First-principles data

| crystal | space group | case | functional | calculated Eg (direct) [eV] |
|---|---|---|---|---|
| GaIn₄ScN₆ | P3m1 | under biaxial strain of +1% in the (0001) plane | DFT (LDA) | 0.464 |
| Al₇InN₈ | Cm | - | GLLB-SC | 4.327 |
| ZrSiC₂ | R3m | under biaxial strain of +1.5% in the (0001) plane | PBE0 | 2.516 |
| GeSi₃ | R3m | under biaxial strain of +3% in the (0001) plane | DFT-HSE06 | 0.997 |